DFT results

Calculations on Ti<sub>5</sub>Nb<sub>2</sub>Mo<sub>4</sub> (P-1) with r2SCAN meta-GGA yield a spectral reflectance R(λ) at 450 nm of 54 %, a spectral reflectance R(λ) at 550 nm of 59 %, a spectral reflectance R(λ) at 633 nm of 61 % and a spectral reflectance R(λ) at 650 nm of 62 %. Calculations on MnFe<sub>2</sub>Co<sub>3</sub> (P4/mmm) with r2SCAN meta-GGA yield a spectral reflectance R(λ) at 450 nm of 52 %, a spectral reflectance R(λ) at 550 nm of 53 %, a spectral reflectance R(λ) at 633 nm of 55 % and a spectral reflectance R(λ) at 650 nm of 55 %.